Calculated properties

La4NS3Cl3 in P6_3mc, #186, P on the N site (P(N)), 1 in every 4 substituted; r2SCAN; substitution energy E_sub: 3.01 eV
CdHg3STe3 in Amm2, In substituting for Cd, 1 in 4; r2SCAN+rVV10; substitution energy E_sub: 0.56 eV
Ca2CuO3 in Immm, #71, Na on the Ca site (Na(Ca)), 1 in every 10 substituted; PBEsol; substitution energy E_sub: 3.01 eV
LiCaUF8 in I-4, #82, Mo on the U site (Mo(U)), 1 in every 4 substituted; PBEsol (remark: doubtful); substitution energy E_sub: 5.63 eV
Al in I4/mmm, #139, substitutional Pb (Pb(Al)), 1 in every 36 substituted; LDA (remark: doubtful: it includes the strain energy of another functional's geometry); substitution energy E_sub: 1.35 eV
Cu2AlTeSe2 in Cm, #8, Cl on the Te site (Cl(Te)), 1 in every 6 substituted; PBEsol; substitution energy E_sub: -0.94 eV
TiPtNiZn in I-4m2, #119, Nb on the Ti site (Nb(Ti)), 1 in every 8 substituted; PBEsol; substitution energy E_sub: 1.14 eV
Hf2ZrTiSe8, S substituting for Se (site 2 of 4) in a sheet, 1 in 16; r2SCAN; substitution energy E_sub: -0.36 eV